First-principles data

## cubic Mg₃Ni₂Al (space group Fd3̄m, no. 227)
r²SCAN results
bare Drude plasma energy: 4.43 eV
energy of the lowest-lying plasmon: 13.78 eV
plasmonic quality factor −ε1/ε2 at 633 nm: 0.37
solar absorptance of an opaque sample: 35 %
visible light transmission (VLT) through a 10 nm film: 19 %
mean imaginary part of the interband dielectric function from 800 to 2500 nm: 29

## orthorhombic LaSc₂S₄ (space group Cmcm, no. 63)
r²SCAN results
bare Drude plasma energy: 2.33 eV
minimum unscreened ħω_p over polarizations: 1.53 eV
energy of the lowest-lying plasmon: 1.34 eV
width of the transparency window above the plasmon: 0.00 eV
solar absorptance of an opaque sample: 73 %
visible light transmission (VLT) through a 10 nm film: 88 %

## Y5Al3 (space group I4/mcm)
r²SCAN results
bare Drude plasma energy: 2.33 eV
minimum unscreened ħω_p over polarizations: 1.75 eV
energy of the lowest-lying plasmon: 13.00 eV
plasmonic quality factor −ε1/ε2 at 633 nm: 0.17
solar absorptance of an opaque sample: 43 %
visible light transmission (VLT) through a 10 nm film: 32 %

## ErAu2 (space group I4/mmm)
r²SCAN results
bare Drude plasma energy: 5.14 eV
minimum unscreened ħω_p over polarizations: 5.08 eV
energy of the lowest-lying plasmon: 11.23 eV
solar absorptance of an opaque sample: 47 %
visible light transmission (VLT) through a 10 nm film: 24 %
hyperbolic bandwidth: 0.00 eV

## orthorhombic Ca₂CoRh₂Ir₂B₄ (space group Fmmm, no. 69)
r²SCAN results
bare Drude plasma energy: 3.26 eV
minimum unscreened ħω_p over polarizations: 2.34 eV
energy of the lowest-lying plasmon: 7.90 eV
solar absorptance of an opaque sample: 49 %
visible light transmission (VLT) through a 10 nm film: 25 %
hyperbolic bandwidth: 0.12 eV

## Mg2Ir3PtSi4 (space group P-4m2)
r²SCAN results
bare Drude plasma energy: 4.16 eV
minimum unscreened ħω_p over polarizations: 2.90 eV
energy of the lowest-lying plasmon: 20.50 eV
plasmonic quality factor −ε1/ε2 at 633 nm: 0.18
solar absorptance of an opaque sample: 39 %
visible light transmission (VLT) through a 10 nm film: 23 %

## tetragonal Ti₂MoRh (space group P4/mmm, no. 123)
r²SCAN results
bare Drude plasma energy: 5.21 eV
minimum unscreened ħω_p over polarizations: 4.81 eV
energy of the lowest-lying plasmon: 11.01 eV
plasmonic quality factor −ε1/ε2 at 633 nm: 0.09
solar absorptance of an opaque sample: 36 %
visible light transmission (VLT) through a 10 nm film: 13 %

## trigonal Sb(SO₄)₂ (space group P3̄m1, no. 164)
r²SCAN+rVV10 results
bare Drude plasma energy: 1.89 eV
minimum unscreened ħω_p over polarizations: 0.35 eV
energy of the lowest-lying plasmon: 1.22 eV
threshold photon energy ħω_ib for interband absorption: 2.14 eV
width of the transparency window above the plasmon: 0.92 eV
solar absorptance of an opaque sample: 79 %

## tetragonal MnFeSi₄ (space group P4/mmm, no. 123)
r²SCAN results
bare Drude plasma energy: 2.14 eV
minimum unscreened ħω_p over polarizations: 1.80 eV
solar absorptance of an opaque sample: 58 %
visible light transmission (VLT) through a 10 nm film: 27 %
mean imaginary part of the interband dielectric function from 800 to 2500 nm: 13

## Sc3PdAg2 (space group P4/mmm)
r²SCAN results
bare Drude plasma energy: 5.25 eV
minimum unscreened ħω_p over polarizations: 4.58 eV
energy of the lowest-lying plasmon: 11.33 eV
plasmonic quality factor −ε1/ε2 at 633 nm: 0.56
solar absorptance of an opaque sample: 40 %
visible light transmission (VLT) through a 10 nm film: 56 %

## rhombohedral BaCa₂Zn₂Ge₂ (space group R3̄m, no. 166)
r²SCAN results
bare Drude plasma energy: 2.93 eV
minimum unscreened ħω_p over polarizations: 1.16 eV
energy of the lowest-lying plasmon: 11.81 eV
solar absorptance of an opaque sample: 54 %
visible light transmission (VLT) through a 10 nm film: 24 %
hyperbolic bandwidth: 0.39 eV

## LaPdIn5 (space group P4/mmm)
r²SCAN results
bare Drude plasma energy: 5.36 eV
minimum unscreened ħω_p over polarizations: 4.43 eV
energy of the lowest-lying plasmon: 11.77 eV
plasmonic quality factor −ε1/ε2 at 633 nm: 0.63
solar absorptance of an opaque sample: 33 %
visible light transmission (VLT) through a 10 nm film: 21 %